Relaxed structures from a DFT study of interstitial Ta in Zn4SeS3 (P-43m)

They can include metastable forms and reference structures, such as a clean host or a free molecule. Learned potentials proposed many of the starting structures, and made any amorphous part.

A periodic cell (S36Se12TaZn48, charge +4, atomic moments summing to 0.7 μB), relaxed in r2SCAN:
97
Lattice="5.4591 10.9182 5.4591 5.4591 5.4591 -10.9182 -5.4591 10.9182 -5.4591" pbc="T T T"
Zn 1.354 17.748 -14.966
Zn 1.409 14.975 -12.373
Zn 4.049 23.225 -12.285
Se -0.032 16.345 -10.962
S 2.794 19.204 -11.026
S 2.738 8.193 -10.929
Se 5.436 10.931 -10.922
S 2.692 13.621 -10.946
Se 5.457 16.402 -10.901
Zn 1.472 17.794 -9.911
Zn 4.23 14.737 -9.712
Zn 4.101 20.491 -9.566
Zn 4.045 9.518 -9.534
Zn 1.411 12.279 -9.533
Zn 6.821 12.295 -9.524
Zn -1.424 14.971 -9.526
S 2.868 16.509 -8.346
S 5.56 19.198 -8.273
S 5.449 8.206 -8.204
S 2.718 10.906 -8.187
S -0.045 13.613 -8.207
S 5.472 13.63 -8.158
S 2.767 21.862 -8.232
S 5.46 24.568 -8.206
S 0.073 18.954 -8.146
Zn 4.452 17.783 -6.957
Zn 4.057 6.866 -6.917
Zn 1.388 9.505 -6.874
Zn 6.811 9.551 -6.914
Zn 4.053 12.287 -6.884
Zn 6.914 14.967 -6.871
Ta 1.405 17.538 -6.868
Zn 6.94 20.468 -6.857
Zn 1.428 20.642 -6.884
Zn 4.067 23.29 -6.864
Zn -1.441 12.29 -6.823
Zn 1.27 14.698 -6.742
S 2.728 2.742 -5.469
S 2.692 8.138 -5.486
S -2.73 8.196 -5.457
Se -0.003 10.904 -5.466
S -2.778 13.633 -5.471
S 8.188 13.635 -5.463
Se 10.895 16.38 -5.456
S 2.694 18.945 -5.543
Se 5.45 21.829 -5.498
Se 5.467 10.92 -5.447
S 2.746 13.623 -5.432
Se 5.5 16.338 -5.444
Se -0.147 16.397 -5.32
Zn 3.736 9.761 -4.336
Zn 1.327 6.866 -4.064
Zn -1.413 9.516 -4.066
Zn 1.356 12.294 -4.056
Zn 6.851 12.357 -4.061
Zn 9.508 14.97 -4.07
Zn 6.907 17.784 -4.076
Zn 4.076 14.966 -4.044
Zn -1.635 14.731 -3.847
Zn 4.319 20.698 -3.764
Zn 1.352 17.74 -3.729
S 2.675 5.432 -2.754
S -2.713 5.474 -2.747
S -0.012 8.208 -2.728
S -2.727 10.928 -2.742
S 2.707 10.939 -2.703
S 0.021 13.646 -2.718
S 5.474 13.664 -2.73
S 2.763 16.338 -2.692
S 8.189 16.378 -2.744
S 5.468 19.059 -2.723
S -0.036 19.156 -2.684
S 2.679 21.851 -2.72
Zn 1.33 4.051 -1.395
Zn -1.402 6.853 -1.432
Zn 1.343 9.542 -1.418
Zn -1.381 12.284 -1.437
Zn 4.09 12.35 -1.417
Zn 6.87 15.01 -1.401
Zn 3.725 6.83 -1.343
Zn 1.413 14.955 -1.346
Zn 4.059 17.786 -1.348
Zn 1.395 20.451 -1.337
S 2.667 8.251 0.035
Se 5.448 10.922 0.007
S 2.76 13.631 -0.011
Se 0.032 16.406 -0.019
Se 5.45 16.366 -0.002
Zn 4.05 9.549 1.415
Zn 1.473 12.304 1.38
Zn 6.85 12.367 1.385
Zn 4.058 14.98 1.402
Zn 1.416 17.787 1.409
S 2.722 5.482 2.722
S 2.742 10.921 2.733
S 5.444 13.64 2.721
Zn 4.069 12.323 4.063

A periodic cell (S18Se6TaZn24, charge +5), relaxed in HSE06 with forces of up to 0.16 eV/Å left:
49
Lattice="-5.4591 -5.4591 5.4591 -5.4591 5.4591 5.4591 -5.4591 0 -10.9182" pbc="T T T"
Zn -6.951 1.4 -6.877
Se -5.428 0.099 -5.508
S -8.244 2.72 -5.486
S -8.147 -2.757 -5.384
Se -10.924 -0.026 -5.417
Zn -9.93 -4.033 -4.055
Zn -9.547 1.402 -4.108
Zn -6.874 -1.015 -4.043
S -5.545 -2.754 -2.761
S -10.907 2.759 -2.775
S -11.03 -2.65 -2.678
S -2.701 0.021 -2.748
S -8.249 0.097 -2.661
S -5.44 2.718 -2.677
Zn -12.332 1.362 -1.741
Zn -9.342 -1.591 -1.605
Zn -6.808 1.405 -1.353
Zn -3.735 -1.11 -1.096
Zn -9.775 3.778 -1.117
Zn -6.885 -4.04 -0.995
Se -10.911 0.008 0.005
Se -5.485 -0.014 0.025
S -8.117 2.769 0.019
S -8.276 -2.658 0.085
Zn -12.309 -1.725 1.386
Zn -6.841 -1.391 1.44
Zn -1.433 -1.382 1.383
Ta -12.309 1.382 1.393
Zn -9.163 1.378 1.437
Zn -4.084 1.446 1.377
Zn -9.525 -4.069 1.483
Zn -6.792 4.079 1.49
S -5.478 -2.759 2.708
S -2.721 0.029 2.676
S -13.628 0.076 2.702
S -5.452 2.709 2.75
S -8.133 -0.027 2.81
Zn -4.353 -1.103 3.733
Zn -4.094 4.054 4.034
Zn -6.879 -4.011 4.057
Zn -9.496 -1.401 4.078
Zn -6.807 1.422 4.104
S -8.215 -2.742 5.44
Se -5.51 5.427 5.402
Se -10.879 -0.041 5.494
S -8.162 2.695 5.487
Zn -6.954 -1.39 6.79
Zn -9.535 1.43 6.847
S -8.259 -0.031 8.149

A periodic cell (S18Se6TaZn24, charge +4, net moment 1 μB), relaxed in HSE06:
49
Lattice="-5.4591 -5.4591 5.4591 -5.4591 5.4591 5.4591 -5.4591 0 -10.9182" pbc="T T T"
Zn -6.897 1.384 -6.862
S -8.207 -2.831 -5.472
Se -5.497 0.022 -5.475
S -8.203 2.903 -5.474
Zn -9.511 1.382 -4.081
Zn -6.827 -1.372 -4.017
Zn -9.711 -3.792 -3.84
S -10.812 2.886 -2.883
S -5.464 -2.701 -2.738
S -8.211 0.018 -2.75
S -2.695 -0.024 -2.713
S -11.052 -2.576 -2.605
S -13.699 0.043 -2.606
S -5.346 2.591 -2.606
Zn -12.169 1.681 -1.655
Zn -6.801 -3.971 -1.366
Zn -9.459 -1.38 -1.398
Zn -4.051 -1.39 -1.404
Zn -9.522 4.113 -1.384
Zn -6.88 1.34 -1.34
S -8.244 2.727 -0.061
S -8.232 -2.735 -0.011
Se -5.473 -0.058 -0.012
Ta -13.654 0.015 -0.017
Se -11.054 0.045 0.002
Se -16.273 0.052 -0.03
Zn -4.067 1.34 1.318
Zn -6.926 4.075 1.329
Zn -9.469 -4.128 1.392
Zn -6.898 -1.391 1.379
Zn -1.486 -1.374 1.368
Zn -9.485 1.496 1.465
Zn -12.111 -1.611 1.647
S -13.627 0.047 2.578
S -5.604 2.592 2.58
S -5.485 -2.7 2.713
S -8.254 -0.024 2.688
S -2.736 0.015 2.725
Zn -4.301 3.848 3.792
Zn -6.92 -3.963 3.971
Zn -4.123 -1.372 3.993
Zn -6.938 1.331 4.043
Zn -9.483 -1.385 4.107
Se -10.935 -0.005 5.445
Se -5.452 0.023 5.45
S -8.174 2.725 5.444
S -8.165 -2.731 5.494
Zn -6.885 -1.348 6.818
Zn -9.612 1.492 6.794

A periodic cell (S18Se6TaZn24, charge +3, net moment 2 μB), relaxed in HSE06:
49
Lattice="-5.4591 -5.4591 5.4591 -5.4591 5.4591 5.4591 -5.4591 0 -10.9182" pbc="T T T"
Zn -6.896 1.378 -6.854
Se -10.881 -5.408 -5.48
S -8.205 -2.784 -5.474
Se -5.468 0.012 -5.488
S -8.203 2.837 -5.474
Zn -9.511 1.376 -4.092
Zn -6.832 -1.381 -4.046
Zn -9.734 -3.793 -3.904
S -10.816 2.869 -2.876
S -8.207 0.006 -2.755
S -5.456 -2.693 -2.744
S -2.695 -0.012 -2.705
S -11.048 -2.592 -2.613
S -13.706 0.049 -2.592
S -5.355 2.607 -2.626
Zn -12.13 1.676 -1.58
Zn -6.809 -3.983 -1.397
Zn -9.476 -1.38 -1.387
Zn -4.053 -1.389 -1.401
Zn -6.882 1.347 -1.361
Zn -9.492 4.117 -1.421
S -8.222 2.744 -0.065
S -8.217 -2.742 -0.018
Ta -13.659 0.019 -0.02
Se -5.476 -0.045 -0.013
Se -10.981 0.051 -0.008
Zn -4.068 1.345 1.336
Zn -6.916 4.086 1.339
Zn -9.468 -4.122 1.389
Zn -6.898 -1.39 1.377
Zn -1.47 -1.376 1.359
Zn -9.504 1.493 1.424
Zn -12.092 -1.616 1.552
S -13.622 0.053 2.564
S -5.598 2.605 2.599
S -5.492 -2.692 2.718
S -8.256 -0.013 2.68
S -2.741 0.005 2.728
Zn -4.318 3.83 3.889
Zn -6.904 -3.967 4.008
Zn -4.118 -1.379 4.021
Zn -6.944 1.335 4.045
Zn -9.495 -1.375 4.096
Se -10.934 0.01 5.447
S -8.188 -2.716 5.496
Se -5.482 0.013 5.461
S -8.191 2.719 5.453
Zn -9.597 1.478 6.833
Zn -6.914 -1.347 6.852

A periodic cell (S18Se6TaZn24, charge +2, net moment 3 μB), relaxed in HSE06:
49
Lattice="-5.4591 -5.4591 5.4591 -5.4591 5.4591 5.4591 -5.4591 0 -10.9182" pbc="T T T"
Zn -6.907 1.402 -6.845
S -8.204 -2.792 -5.474
Se -5.482 0.011 -5.486
S -8.203 2.839 -5.472
Zn -6.846 -1.403 -4.064
Zn -9.5 1.4 -4.098
Zn -9.742 -3.869 -3.904
S -10.831 2.855 -2.857
S -8.197 0.008 -2.767
S -5.458 -2.697 -2.74
S -13.702 0.046 -2.657
S -2.712 -0.008 -2.728
S -11.033 -2.606 -2.631
S -5.365 2.626 -2.64
Zn -12.129 1.597 -1.586
Zn -6.827 -4.006 -1.413
Zn -9.485 -1.367 -1.397
Zn -4.056 -1.388 -1.406
Zn -6.885 1.357 -1.373
Zn -9.498 4.123 -1.423
S -8.226 2.741 -0.057
S -8.211 -2.732 -0.023
Ta -13.662 0.017 -0.015
Se -10.929 0.046 -0.006
Se -5.474 -0.033 -0.013
Zn -4.062 1.357 1.346
Zn -6.912 4.08 1.337
Zn -9.483 -4.106 1.372
Zn -6.895 -1.388 1.38
Zn -1.465 -1.367 1.37
Zn -9.512 1.467 1.425
Zn -12.094 -1.542 1.559
S -13.623 0.045 2.631
S -5.583 2.624 2.613
S -5.491 -2.696 2.714
S -8.237 -0.009 2.703
S -2.751 0.007 2.741
Zn -4.313 3.909 3.879
Zn -6.897 -3.991 4.007
Zn -4.105 -1.401 4.037
Zn -9.496 -1.379 4.099
Zn -6.926 1.352 4.062
Se -5.48 -5.416 5.434
Se -10.934 0.013 5.446
S -8.181 -2.718 5.489
Se -5.467 0.013 5.46
S -8.198 2.727 5.457
Zn -9.582 1.453 6.847
Zn -6.91 -1.335 6.857

A periodic cell (S18Se6TaZn24, charge +1, net moment 2 μB), relaxed in HSE06:
49
Lattice="-5.4591 -5.4591 5.4591 -5.4591 5.4591 5.4591 -5.4591 0 -10.9182" pbc="T T T"
S -8.192 0.015 -8.144
Zn -6.864 1.404 -6.805
S -8.22 -2.833 -5.499
Se -10.885 0.031 -5.457
Se -5.445 -0.024 -5.46
Se -10.975 -5.296 -5.349
S -7.984 2.738 -5.25
Zn -6.863 -1.444 -4.087
Zn -9.456 1.398 -4.056
Zn -12.315 -1.3 -4.018
Zn -9.677 -3.875 -3.89
S -10.781 2.882 -2.844
S -8.173 -0.04 -2.736
S -2.69 -0.008 -2.715
S -13.517 0.239 -2.731
S -10.994 -2.603 -2.6
S -5.306 2.622 -2.564
Zn -12.098 1.636 -1.552
Zn -6.837 -4.039 -1.428
Zn -4.042 -1.405 -1.426
Zn -6.859 1.335 -1.37
Zn -9.455 4.132 -1.426
Zn -9.483 -1.368 -1.348
Ta -13.822 -0.226 -0.235
S -8.234 2.702 -0.061
S -8.196 -2.758 -0.008
Se -5.451 -0.065 -0.009
Se -10.984 0.009 -0.015
Zn -6.936 4.068 1.317
Zn -9.484 -4.109 1.404
Zn -6.885 -1.408 1.393
Zn -1.436 -1.358 1.388
Zn -4.035 1.335 1.352
Zn -9.542 1.415 1.402
Zn -12.054 -1.536 1.625
S -5.665 2.539 2.539
S -13.618 0.018 2.606
S -5.485 -2.697 2.731
S -8.251 -0.036 2.709
S -10.915 2.736 2.712
Zn -4.373 3.796 3.806
Zn -6.88 -3.989 4.056
Zn -4.081 -1.405 4.055
Zn -6.938 1.322 4.075
Zn -9.475 -1.378 4.163
S -8.18 2.746 5.446
S -8.157 -2.692 5.544
Se -10.93 0.026 5.475
Zn -9.541 1.473 6.864

A periodic cell (S18Se6TaZn24, net moment 1 μB), relaxed in HSE06:
49
Lattice="-5.4591 -5.4591 5.4591 -5.4591 5.4591 5.4591 -5.4591 0 -10.9182" pbc="T T T"
Zn -9.508 -1.371 -6.86
Zn -6.845 1.356 -6.878
S -8.238 -2.972 -5.674
S -8.21 2.687 -5.56
Se -10.882 -0.005 -5.434
Se -5.534 -0.024 -5.385
Zn -9.759 -4.11 -4.099
Zn -9.548 1.502 -4.08
Zn -4.123 1.369 -3.982
Zn -7.066 -1.1 -3.814
S -10.972 -2.727 -2.725
S -2.712 0.029 -2.716
S -5.463 2.745 -2.69
S -10.947 2.786 -2.741
S -8.388 0.28 -2.534
Zn -8.709 -2.145 -2.148
Zn -12.279 1.276 -1.6
Zn -6.828 1.468 -1.359
Zn -3.94 -1.338 -1.307
Zn -9.587 4.032 -1.31
Zn -7.077 -3.808 -1.082
Se -5.477 -0.027 -0.003
S -8.114 2.808 0
Se -10.997 0.082 0.093
S -8.404 -2.534 0.28
Zn -12.308 -1.57 1.318
Zn -9.243 1.283 1.304
Zn -1.431 -1.387 1.409
Zn -4.077 1.397 1.371
Zn -6.832 4.119 1.426
Zn -6.801 -1.419 1.482
Ta -12.433 1.751 1.776
S -13.744 -0.213 2.545
S -2.746 0.005 2.711
S -10.451 2.673 2.686
S -5.463 2.725 2.703
S -5.4 -2.747 2.75
S -8.087 -0.025 2.802
Zn -6.875 -4.01 4.034
Zn -9.556 -1.328 4.05
Zn -6.811 1.418 4.091
S -8.235 -2.722 5.418
Se -10.995 0.081 5.417
Se -5.541 5.399 5.371
S -8.156 2.702 5.499
Zn -6.859 -1.45 6.793
Zn -9.535 1.379 6.831
S -8.212 -0.078 8.078
Zn -9.515 -1.405 9.468

A periodic cell (S18Se6TaZn24, charge -1), relaxed in HSE06 with forces of up to 0.30 eV/Å left:
49
Lattice="-5.4591 -5.4591 5.4591 -5.4591 5.4591 5.4591 -5.4591 0 -10.9182" pbc="T T T"
Zn -6.912 1.326 -6.866
S -8.089 -2.854 -5.822
S -8.237 2.678 -5.541
Se -10.894 -5.377 -5.408
Se -10.9 -0.038 -5.43
Se -5.508 -0.029 -5.415
Zn -9.539 1.466 -4.085
Zn -4.06 1.322 -4.007
Zn -9.742 -3.856 -3.856
Zn -7.042 -1.156 -3.852
S -10.915 2.781 -2.796
S -2.685 -0.011 -2.691
S -5.401 2.674 -2.7
S -11.186 -2.582 -2.59
S -8.353 0.26 -2.557
Zn -8.728 -2.174 -2.202
Zn -12.229 1.274 -1.656
Zn -4.011 -1.398 -1.364
Zn -14.982 -1.338 -1.376
Zn -6.825 1.464 -1.367
Zn -9.559 4.017 -1.345
Zn -7.083 -3.832 -1.15
Se -5.473 -0.032 -0.002
S -8.099 2.787 0.011
Se -11.006 0.092 0.1
S -8.382 -2.555 0.261
Zn -12.24 -1.64 1.304
Zn -9.255 1.287 1.319
Zn -1.396 -1.345 1.388
Zn -4.089 1.409 1.381
Zn -6.81 4.105 1.421
Zn -6.823 -1.418 1.469
Ta -12.606 1.708 1.72
S -13.583 -0.362 2.631
S -10.527 2.624 2.648
S -5.443 -2.752 2.737
S -2.779 -0.007 2.69
S -5.444 2.752 2.748
S -8.082 -0.024 2.811
Zn -4.067 -1.405 4.047
Zn -9.572 -1.331 4.032
Zn -6.853 -4.047 4.074
Zn -6.805 1.417 4.105
S -8.263 -2.733 5.397
Se -10.985 0.085 5.416
S -8.145 2.735 5.487
Zn -6.956 -1.432 6.79
Zn -9.544 1.418 6.817
S -8.262 -0.035 8.081

A periodic cell (S18Se6TaZn24, charge -3), relaxed in HSE06 with forces of up to 0.25 eV/Å left:
49
Lattice="-5.4591 -5.4591 5.4591 -5.4591 5.4591 5.4591 -5.4591 0 -10.9182" pbc="T T T"
Zn -6.819 -1.397 -9.449
Zn -6.94 1.425 -7.009
S -8.224 -2.939 -5.768
Se -5.344 0.235 -5.626
S -8.311 2.597 -5.593
Se -10.906 -5.407 -5.354
Se -10.94 -0.032 -5.419
Zn -6.65 -1.244 -4.177
Zn -9.578 1.44 -4.044
Zn -9.59 -3.834 -3.866
S -8.172 0.2 -2.767
S -11.136 -2.566 -2.71
S -10.91 2.737 -2.687
S -2.766 -0.052 -2.627
S -5.418 2.643 -2.639
Zn -8.47 -2.12 -2.295
Zn -12.225 1.185 -1.479
Zn -9.437 4.179 -1.511
Zn -4.081 -1.462 -1.267
Zn -6.893 1.406 -1.342
Zn -6.994 -3.849 -1.112
S -8.102 2.892 -0.052
Se -10.907 -0.027 0.115
Se -5.518 -0.032 0.063
S -8.269 -2.536 0.281
Zn -10.165 2.45 0.766
Zn -12.156 -1.771 1.161
Zn -4.128 1.402 1.418
Zn -9.454 -4.04 1.488
Zn -6.862 4.049 1.525
Zn -6.856 -1.377 1.616
Ta -12.409 1.72 1.748
S -13.568 -0.405 2.34
S -2.807 -0.045 2.706
S -5.461 -2.797 2.792
S -8.178 -0.002 2.792
S -5.501 2.692 2.817
S -10.351 2.169 3.184
Zn -9.565 -1.301 4.027
Zn -6.881 -4.095 4.128
Zn -4.098 -1.425 4.096
Zn -6.943 1.341 4.114
Zn -4.112 4.102 4.103
S -8.303 -2.768 5.422
Se -11.008 -0.027 5.54
S -8.127 2.717 5.596
Zn -6.998 -1.433 6.775
Zn -9.564 1.382 6.855
S -8.272 -0.061 8.132

A periodic cell (S18Se6TaZn24, charge -2, net moment 1 μB), relaxed in HSE06 with forces of up to 0.19 eV/Å left:
49
Lattice="-5.4591 -5.4591 5.4591 -5.4591 5.4591 5.4591 -5.4591 0 -10.9182" pbc="T T T"
Zn -6.891 1.452 -6.99
Zn -9.537 -1.395 -6.83
S -8.296 -2.978 -5.684
Se -5.372 0.227 -5.582
S -8.29 2.616 -5.583
Se -10.921 -0.017 -5.422
Zn -6.699 -1.172 -4.064
Zn -9.634 -4.045 -4.038
Zn -9.577 1.454 -4.036
Zn -12.315 4.028 -3.983
S -10.979 -2.662 -2.77
S -2.784 -0.035 -2.654
S -8.212 0.193 -2.731
S -10.932 2.739 -2.66
S -5.443 2.691 -2.642
Zn -8.54 -2.171 -2.266
Zn -9.477 4.212 -1.499
Zn -12.247 1.188 -1.437
Zn -6.877 1.4 -1.354
Zn -4.032 -1.431 -1.249
Zn -6.968 -3.879 -1.051
S -8.072 2.931 -0.097
Se -10.902 -0.045 0.116
Se -5.508 -0.032 0.053
S -8.273 -2.543 0.253
Zn -10.139 2.499 0.656
Zn -12.213 -1.71 1.199
Zn -4.113 1.392 1.405
Zn -9.492 -4.007 1.487
Zn -6.865 4.045 1.537
Zn -6.861 -1.359 1.604
Ta -12.288 1.77 1.735
S -13.612 -0.278 2.387
S -2.771 -0.023 2.72
S -5.448 -2.778 2.793
S -8.206 0.021 2.765
S -5.504 2.663 2.794
S -10.446 2.22 3.221
Zn -9.536 -1.303 4.041
Zn -4.103 4.054 4.05
Zn -6.899 -4.072 4.094
Zn -6.938 1.321 4.103
S -8.269 -2.755 5.444
Se -5.523 5.408 5.469
Se -10.992 -0.047 5.561
S -8.142 2.687 5.587
Zn -6.911 -1.447 6.794
Zn -9.553 1.362 6.88
S -8.227 -0.085 8.138

A periodic cell (S18Se6TaZn24, charge +5), relaxed in DD-RSH-CAM with forces of up to 0.28 eV/Å left:
49
Lattice="-5.4591 -5.4591 5.4591 -5.4591 5.4591 5.4591 -5.4591 0 -10.9182" pbc="T T T"
Zn -6.954 1.402 -6.879
Se -5.422 0.106 -5.517
S -8.246 2.724 -5.488
S -8.146 -2.755 -5.381
Se -10.916 -0.038 -5.409
Zn -9.941 -4.028 -4.054
Zn -9.547 1.405 -4.109
Zn -6.874 -0.999 -4.044
S -5.548 -2.75 -2.761
S -2.704 0.014 -2.754
S -10.902 2.767 -2.779
S -11.037 -2.639 -2.672
S -8.253 0.107 -2.654
S -5.439 2.721 -2.674
Zn -12.332 1.368 -1.746
Zn -9.35 -1.581 -1.599
Zn -6.807 1.409 -1.35
Zn -3.744 -1.122 -1.106
Zn -9.76 3.793 -1.13
Zn -6.89 -4.035 -0.985
Se -10.908 0.012 0.006
Se -5.49 -0.023 0.021
S -8.111 2.779 0.017
S -8.285 -2.648 0.093
Zn -12.312 -1.725 1.389
Zn -6.838 -1.394 1.447
Zn -1.434 -1.386 1.377
Ta -12.31 1.387 1.394
Zn -9.156 1.385 1.44
Zn -4.086 1.436 1.374
Zn -9.527 -4.068 1.484
Zn -6.784 4.078 1.49
S -5.473 -2.768 2.711
S -2.717 0.024 2.675
S -13.629 0.083 2.701
S -5.452 2.698 2.749
S -8.13 -0.028 2.815
Zn -4.342 -1.116 3.742
Zn -4.098 4.05 4.03
Zn -6.881 -4.019 4.053
Zn -9.492 -1.405 4.08
Zn -6.801 1.412 4.111
S -8.215 -2.752 5.44
Se -5.51 5.423 5.399
Se -10.878 -0.044 5.487
S -8.164 2.686 5.482
Zn -6.96 -1.392 6.789
Zn -9.536 1.422 6.845
S -8.262 -0.033 8.151

A periodic cell (S18Se6TaZn24, charge +4, net moment 1 μB), relaxed in DD-RSH-CAM with forces of up to 0.18 eV/Å left:
49
Lattice="-5.4591 -5.4591 5.4591 -5.4591 5.4591 5.4591 -5.4591 0 -10.9182" pbc="T T T"
Zn -6.904 1.391 -6.854
S -8.207 -2.842 -5.472
Se -10.907 0.024 -5.468
Se -5.501 0.023 -5.476
S -8.203 2.921 -5.474
Zn -9.504 1.389 -4.089
Zn -6.832 -1.378 -4.023
Zn -9.724 -3.776 -3.825
S -10.798 2.906 -2.901
S -8.211 0.018 -2.755
S -5.466 -2.703 -2.741
S -2.688 -0.032 -2.707
S -11.066 -2.555 -2.586
S -13.703 0.051 -2.592
S -5.333 2.574 -2.593
Zn -12.156 1.696 -1.668
Zn -6.804 -3.975 -1.37
Zn -9.46 -1.368 -1.389
Zn -4.05 -1.399 -1.405
Zn -9.517 4.128 -1.392
Zn -6.879 1.332 -1.337
S -8.251 2.727 -0.072
S -8.237 -2.741 -0.012
Se -5.474 -0.071 -0.012
Ta -13.656 0.02 -0.016
Se -16.271 0.06 -0.032
Se -11.055 0.054 0.002
Zn -4.068 1.331 1.315
Zn -6.93 4.07 1.322
Zn -9.464 -4.14 1.395
Zn -6.899 -1.4 1.379
Zn -1.485 -1.363 1.359
Zn -9.486 1.495 1.459
Zn -12.098 -1.62 1.659
S -13.624 0.055 2.564
S -5.617 2.575 2.566
S -5.482 -2.702 2.715
S -8.261 -0.033 2.682
S -2.735 0.016 2.73
Zn -4.314 3.839 3.78
Zn -6.918 -3.964 3.976
Zn -4.118 -1.378 3.999
Zn -6.942 1.32 4.04
Zn -9.479 -1.391 4.114
Se -10.935 -0.008 5.445
S -8.169 2.72 5.445
S -8.159 -2.732 5.505
Zn -6.891 -1.332 6.825
Zn -9.609 1.488 6.797

A periodic cell (S18Se6TaZn24, charge +3, net moment 2 μB), relaxed in DD-RSH-CAM with forces of up to 0.15 eV/Å left:
49
Lattice="-5.4591 -5.4591 5.4591 -5.4591 5.4591 5.4591 -5.4591 0 -10.9182" pbc="T T T"
Zn -6.9 1.382 -6.849
Se -10.879 -5.404 -5.482
S -8.204 -2.792 -5.473
Se -5.471 0.012 -5.488
S -8.203 2.849 -5.474
Zn -9.506 1.38 -4.097
Zn -6.833 -1.385 -4.049
Zn -9.742 -3.784 -3.895
S -10.806 2.881 -2.888
S -8.207 0.007 -2.759
S -5.457 -2.694 -2.744
S -2.69 -0.018 -2.701
S -11.056 -2.579 -2.601
S -13.709 0.052 -2.587
S -5.346 2.597 -2.617
Zn -12.124 1.685 -1.59
Zn -6.809 -3.985 -1.397
Zn -9.475 -1.372 -1.382
Zn -4.052 -1.395 -1.4
Zn -6.882 1.343 -1.358
Zn -9.49 4.126 -1.425
S -8.225 2.746 -0.071
S -8.221 -2.746 -0.019
Se -5.476 -0.053 -0.013
Ta -13.66 0.023 -0.02
Se -10.984 0.055 -0.008
Zn -4.068 1.339 1.335
Zn -6.917 4.083 1.336
Zn -9.465 -4.13 1.391
Zn -6.901 -1.395 1.376
Zn -1.47 -1.369 1.354
Zn -9.505 1.494 1.42
Zn -12.084 -1.621 1.56
S -13.618 0.058 2.56
S -5.607 2.594 2.589
S -5.492 -2.692 2.719
S -8.264 -0.018 2.675
S -2.74 0.005 2.733
Zn -4.326 3.824 3.881
Zn -6.903 -3.967 4.01
Zn -4.116 -1.383 4.025
Zn -6.949 1.328 4.042
Zn -9.493 -1.378 4.1
Se -10.932 0.009 5.449
S -8.184 -2.717 5.502
Se -5.48 0.014 5.461
S -8.186 2.715 5.454
Zn -9.595 1.476 6.836
Zn -6.917 -1.338 6.855

A periodic cell (S18Se6TaZn24, charge +2, net moment 3 μB), relaxed in DD-RSH-CAM:
49
Lattice="-5.4591 -5.4591 5.4591 -5.4591 5.4591 5.4591 -5.4591 0 -10.9182" pbc="T T T"
Zn -6.913 1.407 -6.839
S -8.204 -2.803 -5.473
Se -5.485 0.011 -5.487
S -8.203 2.855 -5.472
Zn -6.849 -1.408 -4.068
Zn -9.494 1.406 -4.104
Zn -9.75 -3.86 -3.895
S -10.822 2.868 -2.869
S -8.198 0.007 -2.772
S -5.458 -2.696 -2.741
S -2.706 -0.014 -2.724
S -11.043 -2.593 -2.619
S -13.706 0.051 -2.644
S -5.356 2.614 -2.63
Zn -12.122 1.606 -1.594
Zn -6.828 -4.008 -1.416
Zn -9.486 -1.359 -1.391
Zn -4.053 -1.394 -1.405
Zn -6.885 1.351 -1.371
Zn -9.494 4.135 -1.429
S -8.231 2.741 -0.066
S -8.215 -2.736 -0.025
Ta -13.662 0.021 -0.015
Se -5.474 -0.041 -0.013
Se -10.937 0.051 -0.005
Zn -4.061 1.35 1.345
Zn -6.915 4.076 1.332
Zn -9.481 -4.114 1.373
Zn -6.897 -1.393 1.379
Zn -1.463 -1.358 1.364
Zn -9.514 1.467 1.421
Zn -12.086 -1.548 1.566
S -13.62 0.051 2.617
S -5.592 2.611 2.603
S -5.492 -2.695 2.715
S -8.243 -0.014 2.699
S -2.75 0.007 2.746
Zn -4.321 3.903 3.872
Zn -6.895 -3.991 4.011
Zn -4.102 -1.406 4.041
Zn -9.493 -1.382 4.104
Zn -6.929 1.344 4.061
Se -5.472 -5.411 5.433
Se -10.934 0.012 5.446
S -8.176 -2.718 5.498
Se -5.464 0.013 5.462
S -8.194 2.723 5.459
Zn -6.913 -1.324 6.863
Zn -9.581 1.452 6.85

A periodic cell (S18Se6TaZn24, charge +1, net moment 2 μB), relaxed in DD-RSH-CAM:
49
Lattice="-5.4591 -5.4591 5.4591 -5.4591 5.4591 5.4591 -5.4591 0 -10.9182" pbc="T T T"
S -8.192 0.013 -8.141
Zn -6.87 1.407 -6.8
S -8.223 -2.854 -5.501
Se -10.883 0.03 -5.458
Se -5.449 -0.027 -5.461
Se -10.969 -5.302 -5.361
S -7.991 2.752 -5.255
Zn -6.87 -1.455 -4.096
Zn -9.454 1.399 -4.061
Zn -12.319 -1.29 -4.012
Zn -9.693 -3.868 -3.882
S -10.771 2.895 -2.858
S -5.457 -2.721 -2.749
S -8.173 -0.044 -2.743
S -2.684 -0.012 -2.713
S -13.53 0.237 -2.718
S -11.006 -2.592 -2.588
S -5.293 2.608 -2.551
Zn -12.087 1.645 -1.563
Zn -6.841 -4.043 -1.437
Zn -4.041 -1.409 -1.428
Zn -6.861 1.327 -1.37
Zn -9.448 4.143 -1.433
Zn -9.484 -1.361 -1.342
Ta -13.804 -0.201 -0.213
S -8.238 2.701 -0.068
S -8.198 -2.764 -0.011
Se -5.451 -0.072 -0.007
Se -10.992 0.012 -0.014
Zn -6.935 4.063 1.315
Zn -9.483 -4.116 1.403
Zn -6.889 -1.411 1.392
Zn -1.438 -1.354 1.382
Zn -4.035 1.331 1.353
Zn -9.547 1.415 1.397
Zn -12.041 -1.546 1.633
S -5.658 2.542 2.543
S -13.614 0.021 2.584
S -5.488 -2.695 2.732
S -8.257 -0.038 2.705
Zn -4.364 3.808 3.818
Zn -6.88 -3.989 4.057
Zn -4.077 -1.413 4.059
Zn -6.937 1.318 4.072
Zn -9.47 -1.379 4.17
S -8.178 2.741 5.445
Se -10.933 0.027 5.474
S -8.151 -2.693 5.554
Zn -9.544 1.473 6.866
